Simulation summary

crystal & space group & case & method & calculated band gap [eV] \\
\hline
ScLiTe₂ & #44 & - & SCAN+rVV10 & 0.7 \\
Zn₄Cd₂STe₂Se₃ & #8 & -3% (001) biaxial strain, out-of-plane dimension fixed & r²SCAN & 1.5 \\
ordered Sn₀.₁₂₅Ge₀.₁₂₅Si₀.₇₅ & #1 & - & HSEsol & 1.0 \\
TlK₂CsCl₄ & #10 & +1.5% equibiaxial strain in (010) & HSE06 & 4.9 \\
HgMg₃S₂Se₂ & #160 & - & HSE06 & 2.1 \\
Hf₄N₃ & #12 & - & HISS & 0.0 \\
K₆OSe₂ & #164 & +4.5% shear deformation between [11̄00] and [0001] & HSE06 & 2.7 \\
ordered Mg₀.₅Cd₀.₅S & #156 & -1% equibiaxial strain in (101̄0) & HSE06 & 3.0 \\